When Heusler CrFe2Al is calculated with SevenNet-l3i5 (machine-learned potential), the shear modulus (Hill average) is 59.12 GPa, the Young's modulus (Hill average) is 161.3 GPa, the elastic constant C11 is 247.6 GPa, the elastic constant C12 is 172.9 GPa, the elastic constant C44 is 80.44 GPa and the Poisson's ratio (Hill average) is 0.364.
We ran PET-OMat-S (machine-learned potential) on Li3Zn (Fm-3m) (on the lattice of Li3Au) and found that its shear modulus (Hill average) is 8.48 GPa, its Young's modulus (Hill average) is 23.01 GPa, its elastic constant C11 is 29.80 GPa, its elastic constant C12 is 25.27 GPa, its elastic constant C44 is 18.76 GPa and its Poisson's ratio (Hill average) is 0.357.
We ran SevenNet-0 (machine-learned potential) on Cs3MgBr5 (I4/mcm) and found that its shear modulus (Hill average) is 3.76 GPa, its Young's modulus (Hill average) is 9.78 GPa, its elastic constant C11 is 10.73 GPa, its elastic constant C12 is 6.51 GPa, its elastic constant C13 is 6.35 GPa and its elastic constant C33 is 14.37 GPa.
When PbZnSeTe (R3m) is calculated with DFT (LDA), the shear modulus (Hill average) is 11.03 GPa, the Young's modulus (Hill average) is 29.71 GPa, the elastic constant C11 is 57.81 GPa, the elastic constant C12 is 25.96 GPa and the elastic constant C13 is 22.96 GPa.